Simulation summary

Task: estimate the DFT-r2SCAN result for NiCu intermetallic (#65) (at 12 GPa).
Answer: mean magnitude of the group velocity on the Fermi surface 3.624 10⁵ m/s

Q: What does DFT-PBEsol give for TaTiRu2 intermetallic (#123) (+3% shear strain between [110] and [001])?
A: The mean magnitude of the group velocity on the Fermi surface is 3.398 10⁵ m/s, the energy relative to the unstrained structure is 3.917 meV atom⁻¹ and the τ_shear is 2.869 GPa.

Task: estimate the DFT (LDA) result for Mo (Im-3m).
Answer: mean magnitude of the group velocity on the Fermi surface 8.016 10⁵ m/s

Q: What does DFT-PBE give for HfZrN2 (P-6m2) (+3% biaxial strain in the (11-20) plane, other dimensions held) (remark: doubtful)?
A: The mean magnitude of the group velocity on the Fermi surface is 4.474 10⁵ m/s and the energy relative to the unstrained structure is 38.08 meV atom⁻¹.

Task: estimate the DFT-PBE result for L21 MnFe2Al (remark: not the ground state).
Answer: mean magnitude of the group velocity on the Fermi surface 1.226 10⁵ m/s and largest atomic spin magnetic moment 2.131 μ_B

Task: estimate the revPBE result for the zirconium nitride ZrN (#194) (+2.25% biaxial strain in the (10-10) plane) (remark: doubtful).
Answer: mean magnitude of the group velocity on the Fermi surface 4.470 10⁵ m/s

Task: estimate the DFT-r2SCAN result for CsCl-type LiAu (Pm-3m) (remark: doubtful).
Answer: mean magnitude of the group velocity on the Fermi surface 11.62 10⁵ m/s

Q: What does DFT-PBE give for B2 CaPd (remark: doubtful)?
A: The mean magnitude of the group velocity on the Fermi surface is 6.517 10⁵ m/s.

Q: What does DFT-r2SCAN give for Ag2CuSn intermetallic (#187) (on the lattice of Pd2CuSn) (remark: doubtful)?
A: The mean magnitude of the group velocity on the Fermi surface is 10.37 10⁵ m/s.

Q: What does DFT-r2SCAN give for PtNiAuZn intermetallic (#216)?
A: The mean magnitude of the group velocity on the Fermi surface is 4.948 10⁵ m/s.

Task: estimate the DFT-r2SCAN result for LiRuCd2 intermetallic (#225).
Answer: mean magnitude of the group velocity on the Fermi surface 4.657 10⁵ m/s

Task: estimate the WC result for AgCuAuSn (F-43m).
Answer: mean magnitude of the group velocity on the Fermi surface 11.24 10⁵ m/s

Task: estimate the DFT-PBE result for L12-ordered CuAu3.
Answer: mean magnitude of the group velocity on the Fermi surface 9.019 10⁵ m/s

Task: estimate the DFT-PBE result for Hg2STe (#123).
Answer: mean magnitude of the group velocity on the Fermi surface 6.257 10⁵ m/s

Task: estimate the PW91+SOC result for WC-type VN (#187).
Answer: mean magnitude of the group velocity on the Fermi surface 2.461 10⁵ m/s

Q: What does optB88-vdW give for the tantalum nitride TaN (#194) (remark: doubtful)?
A: The mean magnitude of the group velocity on the Fermi surface is 4.728 10⁵ m/s.

Q: What does revTPSS give for SiSn (P-3m1)?
A: The mean magnitude of the group velocity on the Fermi surface is 4.960 10⁵ m/s.

Task: estimate the DFT-PBEsol result for Fe2CoNi intermetallic (#139).
Answer: mean magnitude of the group velocity on the Fermi surface 3.036 10⁵ m/s, largest atomic spin magnetic moment 2.584 μ_B, orientationally averaged unscreened plasma frequency 6.080 eV, ħω_p,ab 6.320 eV, ħω_p,c 5.571 eV and bulk resistivity × MFP, directional mean 6.435 10⁻¹⁶ Ω m²

Q: What does LAK give for CoNiCuAl intermetallic (#99) (remark: doubtful)?
A: The mean magnitude of the group velocity on the Fermi surface is 3.226 10⁵ m/s.

Task: estimate the DFT-PBEsol result for the titanium niobium nitride TiNbN2 (#123) (remark: doubtful).
Answer: mean magnitude of the group velocity on the Fermi surface 7.687 10⁵ m/s

Task: estimate the PW91 result for NaZn2 intermetallic (#191) (remark: doubtful).
Answer: mean magnitude of the group velocity on the Fermi surface 9.112 10⁵ m/s

Q: What does revPBE give for Pb2CGe (#160) (remark: doubtful)?
A: The mean magnitude of the group velocity on the Fermi surface is 6.845 10⁵ m/s.

Task: estimate the PBE+D3(BJ) result for AgScOSe (Pmm2) (on the lattice of AgAlOSe).
Answer: mean magnitude of the group velocity on the Fermi surface 7.387 10⁵ m/s

Q: What does DFT (LDA) give for LaAlPAs (#156) (on the lattice of InAlPAs)?
A: The mean magnitude of the group velocity on the Fermi surface is 3.843 10⁵ m/s.